Computed values

Li4SiO4 (P-1), F substituting for O (site 2 of 4), 1 in 16 by SevenNet-l3i5 (machine-learned potential) → substitution energy 1.04 eV
MoWS3Te (P3m1), neutral S antisite on the Te site (S_Te), 24-atom cell, from the pure elements by r2SCAN+D3(BJ) → defect formation energy -1.62 eV
NbHfCN (R3m), neutral C antisite on the N site (C_N), 28-atom cell, from the pure elements by PBEsol → defect formation energy 1.55 eV
InPt2As (Pmn21), (100) surface plane, 5.5 Å film by PBE → work function 4.72 eV